Calculated properties

r2SCAN+rVV10 gives a two-dimensional GeS monolayer with the SnS-type lattice (at -2% strain along the armchair axis with the other axis held, in a form with the cell's two metals shifted opposite ways, on the polar form's lattice) (remark: not checked against measurements) an energy relative to the polar form of 244.35 meV per 4-atom cell.
LDA predicts that an SnS-type monolayer of SnTe (at -1% biaxial strain, in a form with no polar shift, on the polar form's lattice) (remark: not checked against measurements; it has no polar well) has an energy relative to the polar form of 0.00 meV per 4-atom cell.